With DFT-r2SCAN, we obtain for Ge on Ti's site in TiSi2 (Cmcm) (remark: not checked against measurements) a Ge impurity formation energy, referenced to bulk Ge and bulk Ti of 5.32 eV.